First-principles data

According to LAK ΔSCF on r2SCAN geometries, an O atom (of a hydroxyl; neighbours Ga at 1.91 Å (which has 4 O), Zn at 2.02 Å (4 O); H at 0.984 Å; 0.98 Å from the defect) at interstitial H (charge +1; as a hydroxyl; nearest metals Ga at 2.5 Å, Zn at 2.5 Å, Zn at 2.8 Å, Ga at 3.0 Å and Zn at 3.3 Å) in amorphous gallium-zinc oxide (1:2 Ga:Zn) (remark: a learned potential made the glass; includes a lasting rearrangement of the glass; without the cell's charged background, about 0.2 eV higher per unit of positive charge) has a core-level O 1s binding-energy shift (relative to its element's mean in the defect-free film) of 1.52 eV.
According to PBE0-D3(BJ)//ωB97X-D3(BJ), the gas-phase protolysis Sc(Me-amd)Cp2 + CH3OH → Sc(CH3O)Cp2 + HMe-amd (HMe-amd: N,N'-dimethylacetamidine, Me-amd: N,N'-dimethylacetamidinate) (remark: the same calculation in ωB97M-V missed its lab check on activation energies; the saddle lies below the separated products) has an activation enthalpy at 298 K (from separated reactants, singlet path) of -12.0 kJ/mol.
According to harmonic transition-state theory on rev-vdW-DF2, Ta(CH3)3Cl2* dissociation into Ta(CH3)3Cl* and Cl* on Al-terminated Al3Ta(110) with 17.2 preadsorbed H atoms per nm² (supercell area of 1.4 nm²) (remark: this method missed its lab check on clean surfaces' barriers; the barrier may be too high, as the path starts above the reactants' lowest state; the surface itself rearranges; the layer rearranges into a higher form than its reference, and a lower one may exist; the search may have missed a lower arrangement of the layer; may include a further rebuilding of the surface; any barrier to entering the layer is left out; may be too fast, as any rise to the separated fragments isn't counted) has a log10 of the reaction probability per collision from the gas (300 °C, if the layer doesn't block it) of -6.9.
At the r2SCAN with semicore states level, an O atom (bonded to 2 In and 1 Ga at 1.93 to 2.25 Å) in amorphous indium-gallium oxide (1:5 In:Ga) (defect-free, melt-quenched sample 3) (remark: such values missed their lab check; a learned potential made the glass) shows a quadrupole coupling C_Q of ¹⁷O of -2.57 MHz.
According to optB88-vdW//rev-vdW-DF2, the reaction dmap* → CH3N(CH3)CH2C(CH3)O* + H* on Al/Ni-terminated NiAl(110) precovered with 6.4 O per nm² (0.94 nm² cell, dmap: 1-dimethylamino-2-propoxide) (remark: not checked against measurements; the surface itself rearranges; the layer rearranges into a higher form than its reference, and a lower one may exist; the search may have missed a lower arrangement of the layer) has a reaction energy (each species adsorbed separately) of 0.80 eV.
At the hybrid DFT (HSE06) level, He_i migration in zircon (O4SiZr) (path: the lowest for long-range travel along one line, charge 0) (remark: not checked against measurements) shows a lowest principal value of the saddle's elastic dipole less the ground state's orientation average (positive if it expands the crystal) of -1.0 eV, a middle principal value of the saddle's elastic dipole less the ground state's orientation average (positive if it expands the crystal) of -0.2 eV and a highest principal value of the saddle's elastic dipole less the ground state's orientation average (positive if it expands the crystal) of 2.1 eV.
According to DD-r2SCAN, the C–Ge complex (C_Si–Ge_Si) in α-quartz O2Si (space group P3221, trigonal) (μ_tot(q = 0) = 0 μB, μ_tot(q = -1) = 1 μB) (remark: one charge is never the lowest (negative U); one vibration describes it poorly; such values missed their lab check) has a Huang Rhys factor (charge 0, from the geometry of charge -1) of 98, an effective phonon energy (charge 0, along the 0/-1 configuration coordinate) of 27 meV, an effective phonon energy (charge -1, along the 0/-1 configuration coordinate) of 32 meV and an emission width at 0 K (hole capture at charge -1) of 0.72 eV.
At the rev-vdW-DF2 level, CoH(PF3)4* on Co/Si-terminated CoSi(100) precovered with 5.1 CH3/nm² (supercell area of 1.56 nm²) (remark: this method missed its lab check on clean surfaces; it may split as it lands) shows an adsorption energy (negative if bound) of -0.43 eV and a change in adsorption energy from the clean surface (positive if weaker) of 0.29 eV.
According to LAK with a full core hole on r2SCAN geometries, the O atom (of those within 4 Å) whose 1s level changes most at an O vacancy (charge +2) in amorphous In-Ga-Zn-O (In:Ga:Zn = 5:1:3) (remark: such values missed their lab check; a learned potential made the glass; some sites aren't minima in HSE06; some sites include a lasting rearrangement of the glass) has a centroid of the O K-edge absorption (over 528 to 548 eV, with 1 eV broadening, calibrated to ZnO's measured peak, mean over 27 sites) of 538.33 eV, a centroid of the O K-edge absorption (over 528 to 548 eV, with 1 eV broadening, calibrated to ZnO's measured peak, lowest of 27 sites) of 537.86 eV, a centroid of the O K-edge absorption (over 528 to 548 eV, with 1 eV broadening, calibrated to ZnO's measured peak, highest of 27 sites) of 538.72 eV, a scatter (1σ) of the centroid of the O K-edge absorption (over 27 sites) of 0.23 eV, a centroid of the O K-edge absorption (over 528 to 548 eV, with 1 eV broadening, calibrated to ZnO's measured peak, mean over the 6 sites where it's bonded to 2 In and 2 Zn) of 538.29 eV and a centroid of the O K-edge absorption (over 528 to 548 eV, with 1 eV broadening, calibrated to ZnO's measured peak, mean over the 5 sites where it's bonded to 3 In and 1 Zn) of 538.17 eV.
According to DD-PBE0 on HSE06 geometries, the Be–Be complex (Be_Si–Be_Si) in 4H-CSi (4H polytype, charge -1, spin 1/2, on the hexagonal site of Si and the hexagonal site of Si, about C1 symmetry, nucleus: Si with 4 C at 1.87 to 1.89 Å, 1.87 Å from the atom with the most spin) has a net spin on the atom (in its Voronoi cell) of 0.005 electrons.
At the r2SCAN molecular dynamics level, one impact of a neutral 25 eV Xe atom on bare monoclinic HfO2(-111) (incident along the normal, on a line that passes 0.80 Å from O 1.2 Å below the top and 1.59 Å from Hf 1.2 Å below the top, slab at 0 K, depths below the host's highest atom, negative above it) (remark: one trajectory, not a mean) shows a kinetic energy of the projectile (at 1.3 fs) of 25.05 eV, a kinetic energy of the projectile (at 11.6 fs) of 25.08 eV, a kinetic energy of the projectile (at 22.3 fs) of 24.98 eV, a kinetic energy of the projectile (at 33 fs) of 24.10 eV, a kinetic energy of the projectile (at 43.9 fs) of 20.30 eV and a kinetic energy of the projectile (at 58 fs) of 9.51 eV.
According to PBEsol on HSE06 geometries, the Hf–Hf complex (Hf_Al–Hf_Al) in w-AlN (charge -1, spin 1/2, about Cs symmetry, nucleus: N with 2 Al at 1.77 to 1.83 Å and 2 Hf at 2.09 Å, 2.09 Å from the atom with the most spin) (remark: the sign means little, as η is near 1) has a quadrupole coupling eQVzz/h of ¹⁴N of -0.70 MHz.
According to harmonic transition-state theory on rev-vdW-DF2, the reaction Ru(CH2CHCHCH2)(PhEt)* → Ru(CH2CHCHCH)(PhEt)* + H* on Ru(10-15) precovered with 5.9 CO per nm² (1.69 nm² cell, PhEt: ethylbenzene) (remark: this method missed its lab check on clean surfaces' barriers; an adsorbed state may be short-lived; may be too fast, as any rise to the separated fragments isn't counted) has a log10 of the forward rate constant in s⁻¹ (200 °C) of 7.0, a log10 of the forward rate constant in s⁻¹ (300 °C) of 8.0 and a log10 of the forward rate constant in s⁻¹ (400 °C) of 8.6.
According to PBEsol on HSE06 geometries, Tc replacing Al in alpha-Al2O3 (charge 0, spin 1, about C1 symmetry, nucleus: Tc with 6 O at 2.00 to 2.06 Å, part of the defect and with the most spin) (remark: transition-metal guests' couplings missed their lab check; the orbital term is left out, and may be large) has an isotropic ⁹⁹Tc hyperfine coupling a of -237 MHz and an axial ⁹⁹Tc hyperfine coupling b (A∥ = a + 2b) of 71.7 MHz.
At the LAK on r2SCAN geometries level, a Ga atom (bonded to 4 O and 1 H; to 4 O without the defect; 1.85 Å from the defect) at interstitial H (charge -1; as H on metal; nearest metals Ga at 1.6 Å, Ga at 1.8 Å, Ga at 2.8 Å, Ga at 2.8 Å and Ga at 3.0 Å) in a-Ga2O3 (remark: such values missed their lab check; a learned potential made the glass; usually not the lowest form at this charge; includes a lasting rearrangement of the glass) shows a quadrupole coupling C_Q of ⁷¹Ga of 14.6 MHz.
At the rev-vdW-DF2 level, CHC on the θ-CuAl2(101) surface terminated by Al and Cu shows a shortest bond from adsorbate C to surface Al of 2.01 Å, a shortest bond from adsorbate C to surface Cu of 2.33 Å, a C-C bond length within the adsorbate of 1.42 Å and a C-H bond length within the adsorbate of 1.10 Å.
According to HSE06 on r2SCAN geometries, GaAlAs2:Te (P-4m2, [Te] = 6.8×10²⁰ cm⁻³, 3.12% of As sites) (ordered alloy supercell, periodic charge-neutral doping, pristine r2SCAN lattice constants, SOC not included) (remark: not checked against measurements) has a shift on doping of the lowest level into which the conduction band edge splits of -0.063 eV, a spectral weight of the lowest level into which the conduction band edge splits of 86 %, a shift on doping of the second-lowest level into which the conduction band edge splits of -0.001 eV and a spectral weight of the second-lowest level into which the conduction band edge splits of 13 %.
According to RPBE, Al3Ni2 (space group P-3m1, trigonal) (D5_13, shear on the (11-20) plane in the [0001] direction, remaining stresses relaxed to zero) (remark: the indices depend on the axes' setting, which may be turned 180° about c from the usual one) has a true shear stress (at 19.2% shear strain) of 11.6 GPa, a true shear stress (at 20.1% shear strain) of 11.4 GPa and a true shear stress (at 21% shear strain) of 9.41 GPa.
At the r2SCAN ΔSCF on r2SCAN+rVV10 geometries level, a surface Ta atom (bonded to 5 N, and to C of the adsorbate; 0.5 Å below the adsorbate-free surface's top heavy atom) beside intact adsorbed acetone on bare cubic TaN(100), distorted (coverage 0.65 per nm²) (remark: its lab check passed, but had no case like this; the thin slab distorts; the surface is metastable, as it has a lower form; the slab is probably too thin, so it may be 0.4 eV off; its calibration, in a metal, may not carry over) shows a core-level Ta 4f7/2 binding energy (from the Fermi level, calibrated to one measured line) of 23.57 eV.
According to PBEsol ΔSCF on r2SCAN+rVV10 geometries, a Cl atom (bonded to H and 3 F) of intact adsorbed ClF3 on (OH + H)/Si0.5Ge0.5(100) (Si–OH and Ge–H on each dimer, alternate sides of the row) (adsorbate coverage of 0.82 per nm²) (remark: not checked against measurements; one random arrangement of the alloy; at best metastable, as a reacted form is lower; less sure, as electrons probably drifted into a level that the hole pulls down) has a core-level Cl 2p3/2 binding-energy shift (relative to Cl bonded to 3 F in gaseous ClF3) of -6.39 eV.
At the B3LYP-D4/C-PCM level, the second transition state in the aqueous cleavage of the Si-O bond of Si(OSiH3)(OH)F-OSiH3 (a cluster model of SiO2) by H2PO4⁻ (3 further explicit waters, etchant at 1 mol/L, associative path; at this point: Si-O breaks and H transfer) shows a Si-O distance (bond to the leaving group) of 1.926 Å and a magnitude of the imaginary frequency of 324 cm-1.
According to r2SCAN+rVV10, V/GaSe monolayer with one upper-face Se monovacancy (one V atom, no substrate) (adsorption site on approach from below) has a Bader charge of V of 1.15 e, a Hirshfeld moment of V of 2.74 μB, a net spin moment of 3 μB, a shortest V-Se distance of 2.45 Å and a shortest V-Ga distance of 2.73 Å.
At the ωB97M-V/SMD//B3LYP-D4 level, Si–N bond cleavage in SiF3-N(SiH3)2 (silicon nitride cluster model) via acid hydrolysis with aqueous H3O⁺ (1 extra explicit H2O, 1 M etchant, associative mechanism) (remark: this method missed its lab check; with so few waters the separated reactants lie too high, so the etchant seems too reactive) shows an electronic energy of the product complex relative to the separated reactants of -68.6 kJ/mol.
At the DFT-PBEsol level, Co on the W site at the tetragonal WSi2(110)/Si-terminated 3C-SiC(111) coincidence interface (one solute atom per 0.71 nm², with SiC strained -1.7% and -2.5% to fit a 4:9 surface-cell match at 0.2° rotation) (remark: not checked against measurements; an idealized interface, with no sites tried inside the SiC) shows a segregation energy from a substitutional site in bulk WSi2 (negative if bound) (most stable site) of -1.90 eV.
At the r2SCAN+rVV10 level, the reaction Ru(EtCp)2 → Ru(EtCp)* + EtCp* (dissociative adsorption) on Ir(111) surface, no adsorbates or surface termination groups (1.02 nm² supercell) (remark: not checked against measurements) shows a reaction energy (from the separated reactants to the product) of -3.36 eV and a reaction energy (from the separated reactants to the product, at the best site found) of -3.51 eV.
According to RPBE on r2SCAN geometries, Mn solute in Al2Au (space group Fm-3m, cubic) (rich limits from the elemental reference phases or the onset of spontaneous vacancy formation, neglecting secondary compound phases) (remark: the same calculation in r2SCAN missed its lab check) has an equilibrium activation energy of diffusion by Al vacancies, from its most stable site (Au-rich) of 1.70 eV and an equilibrium activation energy of diffusion by Al vacancies, from its most stable site (Al-rich) of 2.70 eV.
According to DFT (r2SCAN), the V_Co–P complex in CoSi2 (space group Fm-3m, cubic) (nearest neighbors of P: 8 Si) (remark: not checked against measurements) has a binding energy of interstitial P to the vacancy (positive if they attract, without zero-point energy) of 1.83 eV and a binding energy of interstitial P to the vacancy (positive if they attract, with zero-point energy) of 1.84 eV.
At the r2SCAN-D4//ωB97X-D3(BJ) level, the reactant complex of the gas-phase abstraction Ir(EtCp)(CO)2 + O → Ir(cyclo[C(CHCH3)CHCHCHCH])(CO)2 + OH (triplet spin state) (remark: not checked against measurements) shows an enthalpy at 298 K relative to the separated reactants of -78.2 kJ/mol.
According to B3LYP-D4/C-PCM with 12 explicit outer waters, the monocation [Ti(C6H4O2)(OH)(H2O)4]⁺ in water solution (pentagonal bipyramidal, singlet, ligand bound by 2 phenolic O; ligand, in any protonation state: catecholate) has a mean bond length from Ti to the ligand's phenolic O of 1.967 Å, a mean bond length from Ti to hydroxide of 1.793 Å, a mean bond length from Ti to water of 2.204 Å, a number of hydrogen bonds donated to the outer waters of 8 and a number of hydrogen bonds accepted from the outer waters of 5.
At the optB88-vdW//rev-vdW-DF2 level, the reaction Ni(cyclo[C(CHCH3)CHCHCHCH])* → Ni* + cyclo[C(CHCH3)CHCHCHCH]* on Ni/Si-terminated NiSi(010) (axes b < a < c) (remark: the same calculation in rev-vdW-DF2 missed its lab check; a bond is so stretched that an adsorbate may be little more than its pieces; the barrier may be far too high, as the path may not begin at the reactant's lowest pose; the path may not begin at the reactant's pose) shows an activation barrier from the adsorbed reactant of 0.90 eV.
At the ωB97M-V/SMD//B3LYP-D4 level, the aqueous oxidation of the Si-H bond of Si(OSiH3)(SiH3)2-H (a cluster model of silicon's native oxide) by ClO⁻ (stepwise oxidation mechanism, 3 additional explicit waters, etchant concentration 1 mol/L) (remark: this method missed its lab check) shows an electronic energy of the reactant complex relative to the separated reactants of -45.0 kJ/mol, an electronic energy of the intermediate relative to the separated reactants (adduct) of -58.3 kJ/mol, an electronic energy of the second transition state relative to the separated reactants (H-O forms, Si-H breaks and O-Cl breaks) of -6.8 kJ/mol and an electronic energy of the product complex relative to the separated reactants of -474.4 kJ/mol.
According to r2SCAN+rVV10, antipolar orthorhombic (Pbca) Hf0.75Zr0.25O2 with Si on 3.12% of the cation sites (stress-free, one quasi-random Hf23Zr8SiO64 cell) (remark: not checked against measurements) has a shortest edge of the pseudocubic cell of 4.991 Å, a middle edge of the pseudocubic cell of 5.055 Å and a longest edge of the pseudocubic cell of 5.213 Å.